Calculated properties

AgCuReCl6 (space group P21)
functional: HSE06
calculated lowest direct bandgap: 2.31 eV
calculated band gap in the presence of spin-orbit coupling: 2.16 eV

WMoGaB2 (space group Pmmn)
functional: r2SCAN
bulk elastic modulus: 266 GPa

MgIr3Ge2(001) slab (space group Pnma)
functional: r2SCAN
remark: on (001), with the saddle 0.49 eV below the gas
kinetic barrier to dissociative adsorption of H2O gas with the r2SCAN meta-GGA: 0.00 eV

Cu4Te5Se (space group Pmmn)
functional: r2SCAN
enthalpy of formation: -0.01 eV per atom

Pt2SbTe (space group Pmmn)
functional: r2SCAN
calculated E_g: 0.00 eV

AgAlTe2 (space group I-42d)
functional: r2SCAN
mass per unit volume: 5.27 g/cm³
formation energy with respect to competing phases: -49 meV per atom
E_coh: 3.19 eV per atom

NiTiTe3 (space group P63mc)
functional: r2SCAN+rVV10
bulk elastic modulus: 42 GPa

Mo2Re3O2N8H5 (space group Cm)
functional: r2SCAN+rVV10
mass per unit volume: 8.18 g/cm³
formation energy with respect to competing phases: -16 meV per atom

(C16H17ONSe)(C16H17O2N) (space group P1), (01-1)-oriented surface
functional: r2SCAN+D4
surface energy: 0.10 J m-2

AgMn14S14I (space group I-4)
functional: HSE06
enthalpy of formation: -1.12 eV per atom

W2AlC(10-10) slab (space group P63/mmc)
functional: r2SCAN
workfunction: 4.34 eV

triclinic WO3 (space group P-1)
functional: a fit to the RPA's screening (on r2SCAN's bands)
screening wave vector: 1.33 Å⁻¹

Rb2LuScO4(100) slab (space group Pmma)
functional: band alignment in G0W0 (on r2SCAN's bands)
ionisation energy of the most stable surface (G₀W₀): 2.61 eV
depth of the G0W0 quasiparticle conduction band edge below the vacuum level: -3.36 eV

Sc2Ti11Mo8Pt3B24 (space group Pmmm)
functional: PBEsol
G-modulus: 176 GPa
E: 428 GPa

La2GaAl3 (space group Fmmm)
functional: r2SCAN
G-modulus: 52 GPa
E: 123 GPa

RbHf4N5 (space group R3m)
functional: r2SCAN
enthalpy of formation: -1.69 eV per atom

Na4CuSc2In3ZrS12(001) slab (space group P21/m)
functional: r2SCAN+rVV10
ionization potential (IP): 5.93 eV

NiPtSi2 (space group Pmn21), H in an interstitial position
functional: r2SCAN
remark: in a cell of 16 atoms
binding energy for single-H insertion: -1.11 eV
relaxation volume of one H interstitial: 4.0 Å3

ScTiCo2Si2 (space group P21/m), (101) surface
functional: RPBE
remark: on (101), next to Si and Ti, at a higher saddle than the lowest, with the bond at 1.93 Å
transition-state energy E_TS for dissociative adsorption of N2 with the RPBE functional: 0.63 eV

NaYSiO4 (space group Pnma)
functional: HSE06
net magnetic moment μ: 0.00 μB/atom

Cd3GeAs2S2 (space group I-4m2)
functional: r2SCAN
mass per unit volume: 5.11 g/cm³
formation energy with respect to competing phases: 11 meV per atom
E_coh: 2.80 eV per atom

NaZn3AlSe5 (space group P212121)
functional: r2SCAN+rVV10
mass per unit volume: 4.72 g/cm³
formation energy with respect to competing phases: 39 meV per atom
E_coh: 3.29 eV per atom

Ba6La3Cu6Ta3O25(100) slab (space group Pmmm)
functional: r2SCAN
surface energy: 1.25 J m-2

HfP2S7 (space group P6222)
functional: HSE06
net magnetic moment μ: 0.00 μB/atom

Zr30BeIn4CBi18 (space group P31m)
functional: r2SCAN
mean atomic volume: 22.6 Å^3/atom

NaCu2AsSe4 (space group I-42m)
functional: r2SCAN+rVV10
net magnetic moment μ: 0.00 μB/atom

NaGeB3 (space group Amm2)
functional: DD-r2SCANH with spin-orbit coupling
lowest direct band-to-band transition energy minus band gap in DD-r2SCANH: 0.00 eV

LaAl3O6 (space group C2/c)
functional: r2SCAN+rVV10
net magnetic moment μ: 0.00 μB/atom

SrNi4O8 (space group R-3m)
functional: r2SCAN+U
elongation of the Wulff shape: 1
flatness of the Wulff construction: 1.17
⟨γ⟩_Wulff: 0.86 J m-2
5 nm particle formation energy: -1.164 eV per atom

Mn2Sc3AlO8 (space group P4332)
functional: r2SCANh
calculated lowest direct bandgap: 4.26 eV
mass per unit volume: 4.10 g/cm³
formation energy with respect to competing phases: 18 meV per atom

TiCuGe(112) slab (space group I4/mmm)
functional: r2SCAN
workfunction: 4.67 eV

2H-barium nickelate (space group P63/mmc)
functional: r2SCAN+U
mass per unit volume: 6.13 g/cm³